DFT results

InScN2 in R-3m, at 15 GPa
functional: r2SCAN meta-GGA
computed energy gap: 2.30 eV

SnHf2S4Se2 in Cm
functional: N12
remark: doubtful
average electronic part of the relative permittivity: 9.747
static refractive index n(0) averaged over directions: 3.122

Ag4Cl3Br in Pm-3m
functional: r2SCAN meta-GGA
E_f: -0.61 eV per atom

V4B2SnGe in P-6m2
functional: DFT (PBEsol)
ρ(300 K): 28.7 micro-ohm cm

Pb3Fe2Mn in Cmmm
functional: HSE06 hybrid DFT
computed energy gap: 0.00 eV

B5N4P in I-4, +0.8% uniaxial strain along [001]
functional: HSE06 hybrid DFT
computed energy gap: 4.30 eV

trichromium silicide in Fm-3m
functional: r2SCAN meta-GGA
remark: doubtful
E_f: -0.13 eV per atom
measured: Cr3Si (Pm-3n): formation enthalpy -140 kJ/mol (298 K)

Cu3AsS4 in P-43m, +0.8% biaxial strain in the (001) plane
functional: revTPSS
D(E) averaged from about 0.2 eV below to about 0.2 eV above E_F: 0.303 states/eV per atom